polar orthorhombic (Pca21) HfO2 with Er on 6.25% of the cation sites and compensating vacancies on 1.56% of the O sites, (001) film at -2% biaxial strain, one quasi-random Hf30Er2O63 cell, uniform polarization reversal with oxygen crossing the cation planes, through Pbcm by r²SCAN+rVV10 -> mean travel of the anions relative to the cations 0.695 Å, effective charge of an anion over its travel -1.98 e
Zn_5 cluster on α-cristobalite SiO₂(101) (2.4 OSiMe3/nm², 2.4 OH/nm²), lowest-lying isomer found, unreacted with the support by rev-vdW-DF2 (remark: the same calculation in r2SCAN+rVV10 missed its lab check; an atom lies within the surface; includes the cost of raising sunken adatoms to the surface) -> binding energy per atom against isolated adatoms (positive if bound) 0.09 eV, energy to detach one atom as an isolated adatom 0.16 eV
perovskite SrZrO3 with 1 Sc for Zr and 1 Nb for Zr in 8 formula units, lowest arrangement found, stress-free, space group P-1 by r²SCAN+rVV10 (remark: not checked against measurements) -> effective coordination number of Zr 6, largest displacement of Zr from its ideal site 0.00 Å, mean bond length of Nb 1.998 Å, shortest bond of Nb 1.972 Å, effective coordination number of Nb 6, largest displacement of Nb from its ideal site 0.00 Å
hexagonal ZrB₂ [P6/mmm, no. 191], K substitutional on Zr (KZr), chemical potentials bounded by the elemental phases or spontaneous vacancy formation, competing compounds not considered by PBEsol on r²SCAN geometries (remark: not checked against measurements; may not be converged with the cell's size) -> solution energy (Zr-rich, K from bulk K) 7.38 eV, solution energy (B-rich, K from bulk K) 4.14 eV
m-ZrO₂ (111) slab in vacuum (P21/c, 6 cation layers), lanthanum doping in the outermost cation plane, 2 La in place of Zr plus 1 O vacancy per 49 Å², bare surfaces by one-shot HSE06 on r²SCAN+rVV10 orbitals and geometries (remark: not checked against measurements; the k-mesh can miss a band edge) -> ionisation energy (face near the dopants) 7.16 eV, ionisation energy (far face) 7.69 eV, electron affinity (face near the dopants) 1.90 eV, electron affinity (far face) 2.43 eV, theoretical band gap (counting any surface states) 5.26 eV
gaseous SiF4(py), name: tetrafluoro(pyridine)silicon by binary-encounter-Bethe (BEB) theory on G0W0 levels//ωB97X-D3(BJ) (remark: this method missed its lab check) -> peak total electron-impact ionization cross section 18.9 Å²
Br-capped Si(100)-(2×1) dimer surface, one Br per dimer atom, after F substitution of 5.1 Br per square nanometre, removal of one surface atom as SiF2(g), cell area 1.18 nm² by RPBE//r²SCAN+rVV10 (remark: not checked against measurements; an upper bound) -> removal energy (at the easiest site found, with any ligands taken from the surface) 3.97 eV
Y₂Si₂O₇ in the amorphous state, one H2O molecule, most stable location in one simulation box, center-to-nearest-atom distance in undisturbed glass: 2.19 Å, shortest contact: H···O 1.23 Å by PBE0-D3(BJ) on r²SCAN+rVV10 geometries (remark: not checked against measurements; a learned potential made the glass; for the intact gas, which may also react with the glass) -> solution energy (from the free gas, negative if bound) -1.41 eV
amorphous InGaZnO₄ with 6.9 OH groups/nm², O atom (in C2H6AlO; bonded to H and Al; accepting an H bond from O) of the adsorbed product of the step O-AlEt2* + H2O → O-AlEt(OH)* + C2H6 (earlier: AlEt3 monomer binds at O-H and loses Et as C2H6), surface coverage 0.86 nm⁻² by r²SCAN ΔSCF on r²SCAN+rVV10 geometries (remark: not checked against measurements; one small patch, and a learned potential made the glass; the surface is metastable, as it has a lower form; the product may have lower forms) -> core-level O 1s binding-energy shift (relative to O bonded to 2 H in gaseous H2O) -4.24 eV, initial-state part of the O 1s shift (relative to O bonded to 2 H in gaseous H2O) -1.55 eV, final-state (screening) part of the O 1s shift (relative to O bonded to 2 H in gaseous H2O) -2.69 eV
In replacing Hf near the interface of an amorphous HfO₂ layer on amorphous In₃GaZn₂O₈, 5.6 Å from interface 2 in a-HfO₂, coordinated by 6 O by HISS (remark: one site in one model; shallow levels aren't counted) -> stable charge with the Fermi level at the VBM of amorphous In3GaZn2O8 1 e, stable charge with the Fermi level at the CBM of amorphous In3GaZn2O8 -1 e
Ge-Ge bond oxidation of Ge(GeH₃)₃-GeH₃ (germanium cluster model) by peracetic acid with HF in aqueous solution, +3 explicit H2O, [preassociated etchant] = 1 M, one-step oxidation by ωB97M-V/SMD//B3LYP-D4 (remark: this method missed its lab check; B3LYP-D4 and ωB97M-V disagree, so the saddle may be misplaced; probably too high, as this functional overestimates saddles with a long O-O bond; ωB97M-V's barriers for Ge and SiGe are far above those from measured etch rates) -> gas-phase electronic part of the Gibbs energy barrier at 25 °C 144.1 kJ/mol, continuum solvation part of the Gibbs energy barrier at 25 °C -45.8 kJ/mol, zero-point part of the Gibbs energy barrier at 25 °C 0.0 kJ/mol, thermal enthalpy part of the Gibbs energy barrier at 25 °C 4.3 kJ/mol, entropic (-TΔS) part of the Gibbs energy barrier at 25 °C 48.9 kJ/mol
h-BN, O–H defect pair (O(N)–Hᵢ), at the measured lattice, charge +1, spin 1/2, about Cs symmetry, nucleus: B with 3 N at 1.43 to 1.45 Å, 2.97 Å from the atom with the most spin, mean of 2 alike by HSE06 -> quadrupole coupling eQVzz/h of ¹¹B 3.67 MHz, field-gradient asymmetry η 0.13, net spin on the atom (in its Voronoi cell) 0.008 electrons, net s spin on the atom (in its PAW sphere) -0.001 electrons, net p spin on the atom (in its PAW sphere) 0.002 electrons
clean (-111) facet of monoclinic HfO₂, reaction WF6 → WF5* + F* (dissociative adsorption), surface supercell of 1.31 nm² by ωB97M-V//r²SCAN+rVV10 (remark: not checked against measurements) -> adsorption energy before reaction (negative if bound) -2.78 eV, reaction energy (from the separated reactants to the product) -2.80 eV, reaction energy (from the separated reactants to the product, at the best site found) -3.00 eV
rhombohedral LaAlO₃, N–Sr defect pair (NO–SrLa), charge +2, atom: O with 1 N at 1.46 Å, 1 Al at 1.97 Å, 3 La at 2.60 to 3.10 Å and 1 Sr at 2.74 Å, 1.5 Å from the defect by r²SCAN -> Bader charge of O (ground state) -1.00 e, change in the Bader charge of O (from the perfect crystal) 0.55 e
tetragonal PbTiO3, Er-on-Pb substitution by HSE06 (remark: the host's gap is unsure; this method missed its lab check; 4f levels left out) -> transition level above valence band (+1/0) 2.85 eV, transition level below conduction band (+1/0) 0.26 eV
reaction Rh(MeCp)(chd)* → Rh(chd)* + (MeCp)* on Rh(111) precovered with 7.6 O per nm², 1.57 nm² cell, chd: 1,3-cyclohexadiene by rev-vdW-DF2 (remark: the layer has a lower arrangement that the search missed; the search may have missed a lower arrangement of the layer) -> Rh-C distance in the transition state (breaking bond) 3.04 Å, magnitude of the transition state's imaginary frequency (rigid slab) 64 cm-1, net Bader charge on the adsorbate in the transition state 1.02 e, zero-point correction to the forward barrier -0.06 eV
inward Si diffusion at Cu(100), 1.7 Si/nm², surface → subsurface (2.15–4.3 Å), most stable sites by BEEF-vdW + harmonic transition-state theory on rescaled rev-vdW-DF2 geometries and vibrations (remark: not checked against measurements; a whole plane shifted sideways, so it may depend on the slab's size; the saddle leads to a state with a displaced host atom) -> log10 of the rate constant in s⁻¹ (200 °C) -9.7, log10 of the rate constant in s⁻¹ (300 °C) -5.8, log10 of the rate constant in s⁻¹ (400 °C) -3.1
cubic BeTe (111) surface [F-43m, no. 216], Te atom 0.40 Å below the topmost atom on the Be-terminated face of a relaxed 19.6 Å thick (1×1) slab, opposite face Te-terminated, cleaved between planes 2.45 Å apart by r²SCAN (remark: may depend on the slab's thickness) -> outward displacement from the bulk site 0.10 Å, lateral displacement from the bulk site 0.00 Å, Bader charge -1.68 e, shortest Te-Be distance 2.346 Å, atomic magnetic moment 0.03 μB
reaction Hf(NH2)Cp2* → HfCp2* + NH2* on Hf/N-terminated HfN(100) by optB88-vdW//rev-vdW-DF2 (remark: this method puts whole depositions too far uphill) -> reaction energy (each species adsorbed separately) 0.52 eV
YAl3N4 [Cm], Re on Al's site, an ordered alloy, on the 2a site with 4 N neighbours at a mean 1.96 Å by r²SCAN with HSE06 band edges (remark: a charge may not be stable) -> lowest stable charge -2 e
MgZnO₂ (Pmc2₁) with 6.25% Cl substitution for O (2.6×10²¹ cm⁻³), ordered alloy, periodic array of neutral dopants, site beside 2 Mg and 2 Zn, at the undoped r2SCAN lattice, site symmetry m, no spin-orbit coupling by LAK on r²SCAN geometries (remark: not checked against measurements; another form is close in energy, and other methods may prefer it) -> Fermi level above the conduction band edge (undoped host with as many electrons in rigid bands) 1.553 eV, density of states at the Fermi level (undoped host with as many electrons in rigid bands) 3.4e+21 per eV per cm³
non-crystalline SiOₓ of composition x = 1.5 (Si₄₄O₆₆ cell), one NH3 molecule, at one cell's bottleneck, in a ring of 7 Si and 5 O atoms, centred 1.57 Å from the nearest atom of the undisturbed glass, closest contact H to O 1.80 Å by transition-state theory on r²SCAN+rVV10 (remark: not checked against measurements; the glass is a bond-switching model; for the intact gas, which may also react with the glass; a lower path may be missing; uncertain by an order of magnitude or more; a real film may be far more permeable) -> log10 of the permeability in mol/(m s Pa) (that cell's, dilute gas, 200 °C) -26.7, log10 of the permeability in mol/(m s Pa) (that cell's, dilute gas, 400 °C) -23.6, log10 of the permeability in mol/(m s Pa) (that cell's, dilute gas, 900 °C) -20.3
amorphous Al₂O₃ with 7.2 OH groups/nm², C atom (bonded to 3 H and C; one of 3 alike) of intact adsorbed tBuCOOH, surface coverage 0.90 nm⁻² by HSE06 ΔSCF on r²SCAN+rVV10 geometries (remark: not checked against measurements; one small patch, and a learned potential made the glass; the surface is metastable, as it has a lower form) -> core-level C 1s binding-energy shift (relative to C bonded to 3 H and C in gaseous tBuCOOH, a mean over 3 such atoms) -0.16 eV
CH3 adsorbed on Al-terminated RuAl(100) precovered with 2.5 Me-amd per nm², 1.61 nm² cell, Me-amd: N,N'-dimethylacetamidinate by optB88-vdW//rev-vdW-DF2 (remark: the same calculation in rev-vdW-DF2 missed its lab check on clean surfaces; the clean surface's cell may differ in width) -> change in adsorption energy from the clean surface (positive if weaker) -0.07 eV